Calculated properties

Task: estimate the ωB97X-D3(BJ) result for the protolytic elimination of H2 from SiHCl2I + HI to form SiCl2I2 in the gas phase.
Answer: Si-I distance (new bond, first product) 2.39 Å, MBO(Si–I) for the new bond in the first product 1.23, Si Hirshfeld charge (first product) 0.24 e, interatomic distance for the second product's new H-H bond 0.76 Å and Mayer bond order (MBO) of the H–H bond formed in the second product 1.00

Q: What does ωB97X-V give for the transition structure for formation of MoHI3 and SiHCl2I via gas-phase ligand exchange of MoI4 with SiH2Cl2 (on the triplet surface)?
A: The incipient Si–I bond distance is 2.76 Å and the Mayer bond order of the incipient Si···I bond is 0.65.

Task: estimate the ωB97X-D3(BJ) result for the reactant complex of the gas-phase ligand exchange TiH3I + SiH4 → TiH4 + SiH3I (singlet).
Answer: distance between the Si and I atoms that become bonded in the reaction 4.45 Å and Mayer bond order (MBO) of the Si–I bond created during the reaction 0.00